{"compound": "fluorinated (010)-oriented beta-phase Ga2O3, fluorine areal density 11.6×10¹⁴ cm⁻²", "system": "ligand transfer F* + AlCl(CH3)2 → Cl* + AlF(CH3)2, which hands Cl to a top Ga atom (originally bonded to 3 F and 2 O; already with 2 Cl in place of as many F), surface unit cell of 1.37 nm²", "method": "r2SCAN+rVV10", "remark": "not checked against measurements; the surface is metastable, as it has a lower form", "initial-state adsorption energy E_ads (negative values indicate binding) [eV]": -2.17}
{"compound": "reaction chain-C6* → CCCCC* + C* on Al/Sc-terminated Al3Sc(111)", "system": "chain-C6: a chain of bare carbon atoms", "method": "harmonic transition-state theory on rev-vdW-DF2", "remark": "this method missed its lab check on barriers; the surface itself rearranges", "base-10 logarithm of the forward reaction rate constant in s⁻¹ at 200 °C": -1.9, "base-10 logarithm of the forward reaction rate constant in s⁻¹ at 300 °C": 0.7, "base-10 logarithm of the forward reaction rate constant in s⁻¹ at 400 °C": 2.5}
{"compound": "hydroxylated ZrO2(-111) in the monoclinic phase, with 4.5 bridging OH/nm²", "system": "full inhibitor layer of pyridine (bound by pyridine → pyridine*), surface cell area 1.33 nm², 3.8 molecules nm⁻²", "method": "transition-state theory on r2SCAN+rVV10", "remark": "this method missed its lab check on layers' densities and losses; this layer may not form", "log10 k_des (k_des in s⁻¹) for desorption of the intact molecule at 150 °C": 5.7, "log10 k_des (k_des in s⁻¹) for desorption of the intact molecule at 250 °C": 7.8, "log10 k_des (k_des in s⁻¹) for desorption of the intact molecule at 350 °C": 9.3, "log10 k_des (k_des in s⁻¹) for desorption of the intact molecule at 450 °C": 10.3}
{"compound": "aqueous conversion of [Sn(HPO4)(H2O)3] (distorted seesaw, singlet, ligand bound by 1 phosphoryl O, protonated at phosphoryl O) to [Sn(HPO4)(H2O)2] (trigonal pyramidal, singlet, ligand bound by 1 phosphoryl O, protonated at phosphoryl O)", "system": "balanced by liquid water; ligand, in any protonation state: phosphate", "method": "LC-ωPBE-D3(BJ)/SMD//B3LYP-D4 with no outer waters", "remark": "not checked against measurements", "standard ΔG at 25 °C [kJ mol⁻¹]": 3.7}
{"compound": "hydrogenated a-SiCN containing 39 atom % H (Si36N22C28H54 supercell)", "system": "reaction Si-N + HCl → Si-Cl + H-N of one molecule with one Si-N bond, arithmetic mean across 3 typical bonds", "method": "PBE0-D3(BJ) on r2SCAN+rVV10 geometries", "remark": "barely checked against measurements; the glass is a bond-switching model; probably about 0.2 eV too low, to judge by coupled cluster on molecules; many such bonds gave no path; at some sites a higher saddle may lie on the way", "E_TS (vs. free gas + empty glass) [eV]": 0.63}
{"compound": "amorphous Al2O3 surface bearing 7.2 OH groups per nm²", "system": "reaction Ru(tmm)(CO)3 → Ru(tmm)(CO)2* + CO (Ru(tmm)(CO)3 = tricarbonyl(trimethylenemethane)ruthenium) at a full inhibitor layer of acetylacetone (enol) (bound by Hacac + OH* → C5H7O2* + H2O; 3.6 per nm²), less one molecule per cell,, 1.11 nm² surface unit cell", "method": "r2SCAN+rVV10", "remark": "not checked against measurements; one patch of a glass that a learned potential made; the slab has a lower form", "ΔE_r for forming the adsorbed products from the non-interacting reactants [eV]": 1.44, "reaction energy to the fully separated products, referenced to the separated reactants [eV]": 1.51}
{"compound": "gaseous RuCl(NH2)", "system": "name: amidochlororuthenium", "method": "B2GP-PLYP-D3(BJ)//ωB97X-D3(BJ)", "remark": "not checked against measurements", "IP_vert [eV]": 8.93, "adiabatic IE [eV]": 8.54, "vertical electron affinity [eV]": 1.85, "adiabatic electron affinity (AEA) [eV]": 1.92}
{"compound": "single Au atom on free-standing graphene with a V_C monovacancy, 6% biaxial tensile strain", "method": "r2SCAN+rVV10", "remark": "not checked against measurements; leaving the opening costs more", "permeation barrier across the sheet, referenced to the landing site [eV]": 0.57}
{"compound": "BCC Mo(110)/BCC Mo(110) contact with a cubic (B1) HfN(001) interlayer 4 atomic layers thick", "system": "bottom-to-top order, 7:5:7 commensurate interface supercell (surface cells per layer), max. strain 1.7%, layer-to-layer twist of close-packed rows 9°, then 9°", "method": "LAK + Landauer transport", "remark": "the same calculation in r2SCAN missed its lab check on sharp joins of pure metals; an idealized interface", "resistance–area product (RA) [fΩ m²]": 3.47, "mean electron reflectivity [%]": 79.2, "Landauer conductance divided by cross-sectional area [×10¹⁵ S/m²]": 0.2282}
{"compound": "formation of [MoO2F4]²⁻(aq) and H⁺(aq) from [MoOF4(OH)]⁻(aq)", "method": "ωB97M-V/C-PCM//B3LYP-D4 with no outer waters and a literature proton hydration energy", "remark": "the same calculation in ωB97M-V/SMD missed its lab check", "ionisation constant pKa at 25 °C": -1.3}
{"compound": "rhombohedral AlF3", "system": "Cr_i defect, at the chemical-potential limit giving the lowest formation energy, Δμ(Cr) = 0 eV (elemental reference)", "method": "r2SCAN with HSE06 band edges", "remark": "a lower state may be missing; not checked against measurements", "E_form at the VBM (q = +1) [eV]": -2.84, "E_form at the VBM (q = 0) [eV]": 7.22}
{"compound": "Si(100)-(2×1) passivated with one I per dimer atom (two per dimer)", "system": "etch step (*Si)2(*SiI)SiI + I2(g) → (*Si)2SiI2 + *SiI2 (I2 breaking the Si-Si dimer bond), surface unit cell of 1.18 nm²", "method": "transition-state theory on HSE06-D3(BJ)//r2SCAN+rVV10", "remark": "r2SCAN+rVV10 missed its lab check on barriers; a lower path may exist; includes the strain of a crowded layer", "log10 of the pseudo-first-order rate constant in s⁻¹ per free site, from the gas at 1 Torr and 25 °C": -40.5, "log10 of the pseudo-first-order rate constant in s⁻¹ per free site, from the gas at 1 Torr and 250 °C": -22.3, "log10 of the pseudo-first-order rate constant in s⁻¹ per free site, from the gas at 1 Torr and 600 °C": -12.4, "log10 of the rate constant (s⁻¹) from the adsorbed state at 25 °C": -36.7, "log10 of the rate constant (s⁻¹) from the adsorbed state at 250 °C": -15.5, "log10 of the rate constant (s⁻¹) from the adsorbed state at 600 °C": -4.3}
{"compound": "gas-phase dissociative ionization e⁻ + AlH2(NEtMe) → AlH2 + NEtMe⁺ (rearranged) + 2 e⁻", "method": "r2SCAN-D4//ωB97X-D3(BJ)", "remark": "not checked against measurements", "thermodynamic threshold (T = 0 K) [eV]": 9.10}
{"compound": "an extra Cu atom in amorphous SiO2", "system": "charge +1, Fermi level at mid-gap, mean over cells' lowest sites", "method": "PBEsol on r2SCAN geometries", "remark": "not checked against measurements; a learned potential made the glass", "E_sol (ref. bulk Cu) [eV]": 2.17, "solution energy relative to a free Cu atom [eV]": -1.90}
{"compound": "am-InGaZnO4", "system": "Ga atom (bonded to 4 O at 1.80 to 1.92 Å), defect-free quenched configuration #2", "method": "r2SCAN with semicore states", "remark": "such values missed their lab check; a learned potential made the glass", "C_Q (e²qQ/h) of ⁷¹Ga [MHz]": 22.3}
{"compound": "α-GaN", "system": "V_Ga–B_Ga complex, q = -1, S = 1, approximate C1 symmetry", "method": "r2SCAN on HSE06 geometries", "net unpaired spin on all boron atoms combined [electrons]": -0.01, "net unpaired spin on all gallium atoms combined [electrons]": -0.03, "net unpaired spin on all nitrogen atoms combined [electrons]": 2.04}
{"compound": "4H-SiC", "space_group": "P63mc", "system": "As on Si's site next to C on Si's site, 4H polytype, charge +1, C1 symmetry, local vibrational mode: the 5th highest of 6 found about its light atoms, mainly a stretch of C-C, in a phonon gap", "method": "r²SCAN", "remark": "its lab check passed, but had no case like this; the defect has a further local mode, which wasn't calculated", "harmonic frequency [cm-1]": 690, "harmonic LVM frequency (defect carbon as ¹³C instead of ¹²C) [cm-1]": 687, "harmonic LVM frequency ω with ¹³C instead of ¹²C at one neighbour 1.69 Å from the defect C atom [cm-1]": 678}
{"compound": "CH3CH(C)CH3 adsorbate on the Al/Co-terminated CoAl(110) facet", "method": "optB88-vdW//rev-vdW-DF2", "remark": "the same calculation in rev-vdW-DF2 missed its lab check", "formation energy relative to CH4(g) and H2(g) [eV]": 2.24}
{"compound": "Ru(0001) (clean surface)", "system": "(1-ethyl-1,4-cyclohexadiene)(ethylbenzene)ruthenium adsorbed on a full inhibitor layer of butylphosphonic acid (bound by BuPO3H2 → PC4H10O3* + ½ H2; 5.7 per nm²), less one molecule per cell,, 1.57 nm² surface unit cell", "method": "transition-state theory on optB88-vdW//r2SCAN+rVV10", "remark": "not checked against measurements; the reference layer relaxed to a lower form; with estimated vibrations", "k_B T² d ln k_des/dT for molecular desorption at 250 °C [eV]": 0.89, "log10 k_des (k_des in s⁻¹) for desorption of the intact molecule at 150 °C": 8.4, "log10 k_des (k_des in s⁻¹) for desorption of the intact molecule at 250 °C": 10.5, "log10 k_des (k_des in s⁻¹) for desorption of the intact molecule at 350 °C": 11.8}
{"compound": "freestanding (011)-oriented HfO2 thin film 8 cation layers thick, cut from the ferroelectric orthorhombic Pca2_1 phase", "system": "polar axis ∥ c, H2O adsorbed on both sides (4 per side per 37 Å² cell), the positive side losing 1 H⁺ per cell to the negative side", "method": "r2SCAN+rVV10", "remark": "not checked against measurements", "average bond length in cation layer 1 from the positive polar surface [Å]": 2.105, "average bond length in cation layer 2 from the positive polar surface [Å]": 2.139, "average bond length in cation layer 3 from the positive polar surface [Å]": 2.130, "average bond length in cation layer 4 from the positive polar surface [Å]": 2.132, "average bond length in cation layer 5 from the positive polar surface [Å]": 2.131, "average bond length in cation layer 6 from the positive polar surface [Å]": 2.132}
{"compound": "Ce-doped t-ZrO2 (P42/nmc, 12.5% cation substitution, dopants clustered on adjacent sites)", "system": "relaxed lattice, Zr28Ce4O64 simulation cell", "method": "r2SCAN+rVV10", "mean BEC of Ce [e]": 5.41, "mean BEC of Zr [e]": 5.51, "mean BEC of O [e]": -2.75}
{"compound": "amorphous SiO2 bearing 4.1 OH groups per square nanometer", "system": "C atom (bonded to 3 H and Al; one of 2 alike) of intact adsorbed AlHMe2, surface concentration Γ = 0.69 nm⁻²", "method": "r2SCAN ΔSCF on r2SCAN+rVV10 geometries", "remark": "not checked against measurements; one small patch, and a learned potential made the glass; the surface is metastable, as it has a lower form; at best metastable, as a reacted form is lower", "core-level C 1s binding-energy shift (relative to C bonded to 3 H and Al in gaseous AlHMe2) [eV]": -1.31, "initial-state part of the C 1s shift (relative to C bonded to 3 H and Al in gaseous AlHMe2) [eV]": -0.73, "final-state (screening) part of the C 1s shift (relative to C bonded to 3 H and Al in gaseous AlHMe2) [eV]": -0.58}
{"compound": "wurtzite ZnO", "system": "Li_Zn–Ga_Zn complex, charge 0, atom: Ga with 4 O at 1.84 to 1.89 Å, part of the defect", "method": "r2SCAN ΔSCF", "remark": "such values missed their lab check, which had only other elements", "Ga 2p core-level binding energy shift relative to substitutional Ga on the Zn site in charge state +1 [eV]": -0.52, "initial-state contribution to the Ga 2p core-level shift relative to substitutional Ga on the Zn site in charge state +1 [eV]": -0.54, "final-state contribution to the Ga 2p core-level shift relative to Ga on the Zn site in charge state +1 [eV]": 0.02}
{"compound": "SiO2/Si3N4 stack", "system": "N atom (bonded to 4 Si at 1.74 to 2.02 Å; 2.4 Å from the defect's centre; 6.1 Å into the amorphous Si3N4 from the interface) at an N vacancy (charge -3; 4.6 Å into the amorphous Si3N4 from the interface) in a stack", "method": "r2SCAN ΔSCF on HSE06 geometries", "remark": "atoms' shifts narrowly missed their lab check; one small model of the interface; atoms move off their sites", "N 1s core-level shift relative to the same atom in the defect-free structure [eV]": -0.93}
{"compound": "clean Si0.75Ge0.25(001)-2×1", "system": "band of the bend of SiH bonded to Ge and two Si (2 modes per cell) at the reacting site after the step SiH4(g) → SiH3* + H* (at the two atoms of one dimer (bare Si and bare Si)), 2.4 nm² supercell", "method": "GGA-PBEsol", "remark": "not checked against measurements; the product may have lower forms; rough, from few k-points", "sum of the two in-plane components of the infrared intensity per cell [km/mol]": 530}
{"compound": "gas-phase dissociation HNO3⁻ (much stretched) → HONO⁻ + O", "system": "parent molecule: nitric acid", "method": "ωB97M-V//ωB97X-D3(BJ)", "remark": "not checked against measurements", "0 K dissociation energy [eV]": 3.60}
{"compound": "CoSi2", "space_group": "Fm-3m", "system": "(210) surface, outer planes as cut: Si2/Co/Si2/Co at depths of 0.0/0.6/1.2/1.8 Å", "method": "r2SCAN+rVV10//rev-vdW-DF2", "remark": "not checked against measurements", "electron work function [eV]": 5.07, "expt.": "CoSi2 (Fm-3m): work function = 4.4 eV (approximate mid-value of reported values)"}
{"compound": "AlIn3As4", "space_group": "P-43m", "system": "Ge_In defect, ordered alloy, at the chemical-potential limit that minimizes the defect formation energy, μ_Ge = 0 eV and μ_In = -0.61 eV referenced to the elements", "method": "r2SCAN+rVV10 with HSE06 band edges + a hydrogenic model with r2SCAN's band mass", "remark": "not checked against measurements", "E_form at the VBM (q = 0) [eV]": 0.69}
{"compound": "gas-phase ion-pair formation e⁻ + CF3CF2CHF2 → n-C3F7⁺ + H⁻ + e⁻", "system": "parent molecule: 1,1,1,2,2,3,3-heptafluoropropane", "method": "ωB97M-V//ωB97X-D3(BJ)", "remark": "not checked against measurements", "thermodynamic threshold (T = 0 K) [eV]": 12.61}
{"compound": "gas-phase reaction Hf2Br8 → 2 HfBr4", "method": "r2SCAN+rVV10//PBE0-D3(BJ)", "remark": "not checked against measurements", "ΔH_d at 298 K (dissociation) [kJ mol⁻¹]": 23.4}
{"compound": "one In atom on free-standing graphene with a six-atom hole (one ring)", "system": "where it lands", "method": "r2SCAN+rVV10", "remark": "this method missed its lab check", "distance from the sheet's mid-plane [Å]": 0.00}
{"compound": "Si–Ge bond oxidation in SiF3-GeH3 (SiGe model cluster) by aqueous HO2⁻", "system": "with 3 extra water molecules treated explicitly, 1 mol L⁻¹ etchant, oxidation via a multistep mechanism", "method": "ωB97M-V/C-PCM//B3LYP-D4", "remark": "this method missed its lab check; no saddle was found, so a constrained structure stands in for it", "ΔG‡(TS1) vs. separated reactants (Si–O formation, 25 °C) [kJ mol⁻¹]": 24.9}